amorphous CaMgSi2O6 with one added Mo atom, net charge +3, mean of per-cell minimum-energy sites by DFT-r2SCAN (remark: this method missed its lab check; a learned potential made the glass) → NN distance around Mo 2.08 Å
silicon [Fd-3m, No. 227], substitutional Mo on the Si site at the 90° Shockley partial dislocation, Burgers vector 1/6⟨112⟩, line along ⟨110⟩, glide plane (111), core structure: glide set, with the double-period reconstruction, one defect per 15.4 Å of line by DFT-r2SCAN → distance between Mo and its closest neighboring atom at the core, charge -1 2.32 Å, Löwdin atomic charge of Mo at the dislocation core (defect charge state -1) 0.26 e, local magnetic moment of Mo at the dislocation core, charge state -1 (Hirshfeld partitioning) 0.76 Bohr magnetons, separation between the most favourable binding site and the centre of the dislocation core in charge state -1 0.3 Å, excess Voronoi cell volume in the defect-free core at its preferred segregation site (charge state -1) 2.3 %
amorphous ZrSiO4 with one added Mo atom, net charge +1, mean of per-cell minimum-energy sites by DFT-r2SCAN (remark: this method missed its lab check; a learned potential made the glass) → NN distance around Mo 2.10 Å